Calculated properties

## Cu<sub>5</sub>AuAg<sub>2</sub> (Amm2)
r2SCAN+D3(BJ) results
density of states within about 0.2 eV of the Fermi level: 0.268 states/eV per atom

## CuAu<sub>2</sub>Y<sub>3</sub>Mg<sub>3</sub> (P-62m), +2.4% (11-20) biaxial strain
BEEF-vdW results
density of states within about 0.2 eV of the Fermi level: 0.798 states/eV per atom

## MgNi5 (P-62m)
LDA results
density of states within about 0.2 eV of the Fermi level: 1.437 states/eV per atom
spin polarisation near the Fermi level: -60.88 %
largest spin moment on one atom: 0.421 μB
magnetocrystalline anisotropy (positive for an easy axis): 0.021 meV/atom
magnetocrystalline anisotropy per volume (positive for an easy axis): 0.293 MJ/m³
orbital moment of the most magnetic element: 0.035 μB

## Ni<sub>3</sub>MnSe<sub>2</sub>S<sub>2</sub> (Cmm2), in the CoNi<sub>3</sub>Se<sub>2</sub>S<sub>2</sub> lattice
LDA results
density of states within about 0.2 eV of the Fermi level: 0.579 states/eV per atom

## Al<sub>3</sub>FeSc<sub>4</sub> (P4/mmm), +2.4% (001) biaxial strain
OFR2 results
density of states within about 0.2 eV of the Fermi level: 0.361 states/eV per atom
mean in-plane stress, positive in tension: 2.244 GPa

## Ge<sub>2</sub>S<sub>2</sub>SeTe (Pm), +1.5% (100) biaxial strain
rev-vdW-DF2 results
density of states within about 0.2 eV of the Fermi level: 0.320 states/eV per atom
mean in-plane stress, positive in tension: 1.853 GPa

## Sr2FeZnO6 (Fm-3m), at 6 GPa
LDA results
density of states within about 0.2 eV of the Fermi level: 0.483 states/eV per atom
spin polarisation near the Fermi level: -65.14 %
largest spin moment on one atom: 2.134 μB

## In<sub>4</sub>C<sub>3</sub> (R-3m)
LDA results
density of states within about 0.2 eV of the Fermi level: 0.055 states/eV per atom